Simulation summary

Crystal	Symmetry	Case	Theory	Result	measured
Ra3SnSi3Se	Cc	-	r²SCAN+rVV10	K$_0$ 33 GPa	-
orthorhombic Sc$_4$GeS$_2$	#63	(130) facet	r²SCAN+rVV10	E$_{surf}$ 1.09 J m⁻²	-
tetragonal AgGa$_5$S$_8$ (silver gallium sulfide)	#81	-	r²SCAN+rVV10	V/N 21.0 Å³/atom	-
BiAl3Te6	C2/m, No. 12	-	r²SCAN+rVV10	mass per unit volume 5.30 g/cm³; E$_{coh}$ 3.29 eV per atom	-
orthorhombic TiSn$_2$O$_6$ (titanium tin oxide)	#34	-	HSE06 hybrid DFT	calculated energy gap 3.70 eV	-
Cd2Zn2Ta2O9	P-3c1	-	r2SCAN meta-GGA	mass per unit volume 7.92 g/cm³; formation energy with respect to competing phases 46 meV atom⁻¹; E$_{coh}$ 5.33 eV per atom	-
trigonal PbThI$_6$ (lead thorium iodide)	#163	H$_\text{i}$	r²SCAN+rVV10, against HSE06's band edges	depth of the donor charge transition level from the CBM 2.24 eV; acceptor transition level relative to the valence band maximum 1.63 eV; depth ΔE of the deepest defect level from the closer of E$_c$ and E$_v$ 1.63 eV	-
monoclinic KGdC$_2$O$_6$	#15	(001) facet	r2SCAN meta-GGA	ionization energy 6.62 eV	-
monoclinic lithium aluminate (LiAlO$_2$)	#15	-	HSE06 hybrid DFT	ΔE$_f$ -2.82 eV per atom	LiAlO2 (phase not stated): formation enthalpy -1188.7 kJ/mol (298 K)
monoclinic ZrLu$_2$CaSeS$_5$	#8	-	r²SCAN+rVV10	magnetic moment per atom 0.00 μ_B/atom	-
triclinic Hf$_5$Lu$_7$K$_6$CsO$_{24}$	#2	-	r2SCAN meta-GGA	K$_0$ 59 GPa	-
monoclinic W$_2$AgS$_4$I	#13	-	r²SCAN+rVV10	mass per unit volume 6.86 g/cm³; formation energy with respect to competing phases 18 meV atom⁻¹; E$_{coh}$ 4.95 eV per atom	-